Computed values

At the rev-vdW-DF2 level, the AlH2(acac) adsorbate on the aluminum-terminated NiAl (100) surface (acac: acetylacetonate) (remark: a bond is so stretched that an adsorbate may be little more than its pieces) shows a ΔZPE of adsorption of -0.03 eV, a net QTAIM charge on the adsorbate of -2.16 e, a ΔΦ (after minus before adsorption) at one adsorbate per 1.0 nm² of -0.22 eV and a harmonic ν_max of the adsorbate of 3060 1/cm.